Computed values

amorphous InGaZnO4 with 6.9 OH per nm², reaction O-H* + O-SiH2Cl* → (O)2SiH2* + HCl (later ligand exchange; following O-H* + SiH2Cl2 → O-SiH2Cl* + HCl; the grafted Si is bonded to one O of the surface), 1.16 nm² cell by RPBE//r²SCAN+rVV10 (remark: r2SCAN+rVV10 missed its lab check on barriers; may be largely strain; one patch of a glass that a learned potential made) -> activation barrier 0.92 eV, reverse barrier (from an intermediate) 0.70 eV, overall barrier (largest rise from any state to a later one, desorption included) 0.92 eV
alpha-quartz SiO2 (P3221), interstitial P by r²SCAN with HSE06 band edges (remark: a lower state may be missing; an unsure finite-size correction; the host's gap may be too narrow) -> transition level above valence band (+3/+2) 1.81 eV, transition level below conduction band (+3/+2) 5.99 eV, transition level above valence band (+2/+1) 2.79 eV, transition level below conduction band (+2/+1) 5.01 eV
H/Si(100)-(2×1) at one H per dimer atom, (1,3-cyclohexadiene)(p-cymene)ruthenium adsorbed, 1.18 nm² cell, gas at 10 Pa by transition-state theory on HSE06-D3(BJ)//r²SCAN+rVV10 (remark: not checked against measurements; crowded by its periodic images) -> log10 of the equilibrium fractional coverage by the intact molecule, ignoring reactions (250 °C) -6.2
Ru(0001), with a quarter layer of O in hcp hollows (2×2), S atom (in F3S; bonded to 3 F, and to Ru of the surface) of reacted SF4 (split into F3S (on Ru) and F (on Ru)), coverage 0.99 per nm² by r²SCAN ΔSCF on r²SCAN+rVV10 geometries (remark: not checked against measurements; other products may be lower) -> core-level S 2p3/2 binding-energy shift (relative to S bonded to 4 F in gaseous SF4, after adding the adsorbate-free surface's work function) -5.04 eV, initial-state part of the S 2p3/2 shift (relative to S bonded to 4 F in gaseous SF4, after adding the adsorbate-free surface's work function) -0.39 eV, final-state (screening) part of the S 2p3/2 shift (relative to S bonded to 4 F in gaseous SF4, after adding the adsorbate-free surface's work function) -4.65 eV
o-HfO2 (Pca2_1), H-O pair (H_i–O_i), charge +1, at a 3-fold site of O, C1 symmetry by PBEsol at r²SCAN's lattice (remark: the structure may be metastable in r2SCAN) -> bond length H-O (at the defect) 0.987 Å, distance H···O (to the nearest acceptor that the defect's H faces) 2.083 Å, bond length O-O (at the defect) 1.447 Å
rocksalt MgO, B on the Mg site, charge +1, B relaxed off the site, no free-carrier scattering, 1e20 defects/cm³ by r²SCAN + T-matrix and Boltzmann transport (remark: this method missed its lab check on dopants that give free carriers) -> lattice thermal conductivity at 300 K (with only the defect's mass change) 51.4 W/(m K)